Calculated properties

(100) YPd2Si2 surface [I4/mmm], d_slab = 6.1 Å by MS-PBEl (remark: doubtful: it includes the strain energy of another functional's geometry) → surface formation energy 1.62 J/m2
(110) m-zirconia surface, d_slab = 3.6 Å by hybrid DFT (HSE06) → surface formation energy 1.08 J/m2 [lab value: ZrO2 (monoclinic, P21/c): mean surface energy = 3.4 J/m² (surface enthalpy, anhydrous surface, averaged over facets, calorimetry on nanoparticles)]